DFT results

Task: estimate the DFT (LDA) result for wurtzite AlN with Sc on 33.3% of the cation sites (stress-free, one quasi-random Al32Sc16N48 cell, single domain).
Answer: elastic constant C11 311 GPa, elastic constant C12 160 GPa, elastic constant C13 142 GPa, elastic constant C33 187 GPa and elastic constant C44 102 GPa

Q: What does transition-state theory on rev-vdW-DF2//r²SCAN+rVV10 give for the reaction N-H* + RuCpEt(CO)2 → N-RuEt(CO)2* + CpH (RuCpEt(CO)2 = dicarbonyl(cyclopentadienyl)(ethyl)ruthenium) at a full inhibitor layer of acetic acid (bound by AcOH + NH2* → C2H3O2* + NH3; 4.3 per nm²) on NH₂/NH-terminated amorphous Si₃N₄ (4.3 NH₂/nm², 4.3 NH/nm²) (1.16 nm² cell, gas at 10 Pa) (remark: not checked against measurements; its edge-sharing tetrahedra may be unusually reactive; one patch of a glass that a learned potential made; the slab has a lower form; with estimated vibrations)?
A: The log10 k_fwd (k_fwd in s⁻¹, adsorbed reactant) at 250 °C is -14.4.

Task: estimate the transition-state theory on rev-vdW-DF2//r²SCAN+rVV10 (no better than guessing on published processes) result for the initial uptake of HfCl4 after the inhibitor pyridine (100 Pa; a layer with a one-molecule gap in each cell wherever it stays) on Cu(111) (clean) vs. a-TiO₂ (4.1 OH nm⁻²) (precursor at 10 Pa) (remark: this method missed its lab check on sticking probabilities; first steps on ideal surfaces, not a film's selectivity; one patch of a glass that a learned potential made; the limits are for a further step that takes 1 s or no time; this approach missed its lab check on selectivity; uptake on Cu(111) is rough; uptake on TiO2 may be too high).
Answer: lower limit of log10 of the uptake-rate ratio Cu(111)/TiO₂ at 150 °C -8.8, lower limit of log10 of the uptake-rate ratio Cu(111)/TiO₂ at 250 °C -10.2, lower limit of log10 of the uptake-rate ratio Cu(111)/TiO₂ at 350 °C -11.1, upper end of the range of log10(rate on Cu(111) / rate on TiO₂) for uptake at 150 °C 0.0, upper end of the range of log10(rate on Cu(111) / rate on TiO₂) for uptake at 250 °C 0.0 and upper end of the range of log10(rate on Cu(111) / rate on TiO₂) for uptake at 350 °C -0.1

Q: What does rev-vdW-DF2//r²SCAN+rVV10 give for the reaction Zn* + 2 F* + HBr(g) → Zn vacancy + ZnFBr(g) + HF(g) at a top Zn atom (originally bonded to 4 F and 1 O) on fluorinated (101̄0) facet of wurtzite-phase ZnO carrying 11.9 F per square nanometre (1.34 nm² cell) (remark: r2SCAN+rVV10 missed its lab check on which materials etch; the surface is metastable, as it has a lower form)?
A: The overall reaction energy per removed atom is 1.43 eV.